Computed values

monoclinic RuAsSe (P2$_{1}$/c, monoclinic)
functional: CAM-B3LYP
calculated bandgap energy: 3.8 eV

tetragonal YCuNiGe$_{2}$ (I$\bar{4}$m2, tetragonal)
functional: r2SCAN
e-ph resistivity at 300 K (I ∥ ab): 16.34 μΩ·cm
e-ph resistivity at 300 K (I ∥ c): 8.761 μΩ·cm
electron-phonon coupling strength λ: 0.309
electronic mean free path at T = 300 K: 9.910 nm

Mg3NSb (Pm-3m), at 5 GPa
functional: TM
V/N: 15 Å3/atom

tetragonal PdCu$_{2}$Ag (P4/mmm, tetragonal)
functional: PET-OMAD-S (machine-learned potential)
V/N: 13 Å3/atom